compound	symmetry	functional	result
C9H13Cl2CuN3	P-1	r2SCAN+rVV10	distance between the nearest nitrogen and hydrogen atoms 1.02 Å; distance between the nearest hydrogen and carbon atoms 1.08 Å; distance between the nearest nitrogen and carbon atoms 1.28 Å; distance between the nearest nitrogen and copper atoms 1.96 Å; distance between the nearest copper and chlorine atoms 2.28 Å; distance between the nearest hydrogen and chlorine atoms 2.34 Å
Ag₂Au₂In	C2/c, #15	r²SCAN	unscreened Drude plasma frequency ħω_p 7.03 eV; smallest eigenvalue of the unscreened plasma frequency tensor 6.53 eV; LSPR quality factor −ε′/ε″ (λ = 633 nm) 2.2; solar energy absorption of an opaque layer 19 %; daylight transmission at 10 nm thickness 38 %; spectral width of the hyperbolic regime 0.00 eV
KTc₂O₂F₉	P2/c, #13	r2SCAN+rVV10	effective mass of electrons 13.00 mₑ
Nb₂MoB₆	P6/mmm, #191	r²SCAN	net magnetic moment μ 0.00 μ_B/atom
Ga₂S₃	Imm2, #44	r²SCAN	bulk-to-shear modulus ratio 1.49; longitudinal speed of sound 4.42 km s⁻¹; transverse speed of sound 2.63 km s⁻¹; Debye-averaged speed of sound 2.91 km s⁻¹; θ_D 309 K; κ_min 0.69 W/mK
Tb₄ZrAl₁₅	R-3m, #166	r²SCAN	ω_p 3.81 eV; root-mean-square Fermi velocity 6.47 ×10⁵ m/s; figure of merit ρ_0λ 23.6 ×10⁻¹⁶ Ω m²; smallest intraband plasma frequency 3.49 eV; maximum plasma frequency 3.96 eV; ρ × λ (best axis) 21.5 ×10⁻¹⁶ Ω m²
MgIBr	C2/m, #12	r2SCAN+rVV10	E_hull 10 meV per atom; cohesive energy 3.04 eV atom⁻¹; ρ 4.18 g/cc; heat of formation with spin-orbit effects included -1.445 eV atom⁻¹
NaBa₂TcH₆	Fm-3m, #225	r²SCAN	distance between the nearest technetium and hydrogen atoms 1.82 Å; distance between the nearest sodium and hydrogen atoms 2.26 Å; distance between the nearest barium and hydrogen atoms 2.90 Å
LiGaSiF6	P312	r²SCAN	electric field gradient (EFG) V_zz at lithium nuclei 0.029 ×10²¹ V/m²; EFG asymmetry (Li) 0.00; Li quadrupolar coupling magnitude 0.028 MHz; maximum lithium nuclear quadrupole resonance (NQR) frequency 0.014 MHz; electric field gradient (EFG) V_zz at gallium nuclei -1.46 ×10²¹ V/m²; EFG asymmetry (Ga) 0.00
SrCeN₂	R-3m, #166	r²SCAN	bulk-to-shear modulus ratio 1.95; longitudinal speed of sound 5.81 km s⁻¹; transverse speed of sound 3.21 km s⁻¹; Debye-averaged speed of sound 3.57 km s⁻¹; θ_D 413 K; κ_min 1.0 W/mK
K2TlCrCl6	P21/c	r2SCAN+U+rVV10	distance between the nearest chromium and chlorine atoms 2.36 Å; distance between the nearest thallium and chlorine atoms 3.05 Å; distance between the nearest potassium and chlorine atoms 3.08 Å
ScCoIn	Cmcm, #63	r²SCAN	E_f -0.34 eV atom⁻¹